When CaCuBi in F-43m is calculated with PET-OMAD-S (machine-learned potential), the longitudinal speed of sound in a polycrystal is 3.682 km/s, the transverse speed of sound in a polycrystal is 2.182 km/s and the elastic Debye temperature is 250.2 K. We ran MACE-MPA-0 (machine-learned potential) on ordered LaTa0.5Nb0.5O4 in Cm (superlattice with a 2 + 2 repeat) and found that its volume is 14.1 Å³/atom. We ran TASK on a free-standing 2D crystal of NbS2H and found that its ionization energy is 6.97 eV. When TaCoNiAl in R-3m (superlattice with a 2 + 2 repeat) is calculated with r²SCAN, the density of states within about 0.4 eV of the Fermi level is 0.451 states/eV per atom, the spin polarisation near the Fermi level is -21.19 %, the shear modulus (Hill average) is 75.84 GPa, the Young's modulus (Hill average) is 202.6 GPa, the largest spin moment on one atom is 1.323 μB and the Poisson's ratio (Hill average) is 0.336. When Zr2PtCo3Si2Ge2 in Pmm2 (superlattice with a 1 + 1 repeat) is calculated with MACE-MPA-0 (machine-learned potential), the formation energy is -0.66 eV/atom. When Cd3Hg3S4Se2 in P1 (superlattice with a 1 + 1 repeat) is calculated with r²SCAN, the formation energy is -0.49 eV/atom. When Pt3PdCoNiSi3Ge3 in Pm (superlattice with a 1 + 1 repeat) is calculated with HSE06, the formation energy is -0.44 eV/atom. When InSH in Pm is calculated with LDA, the computed band gap is 1.47 eV.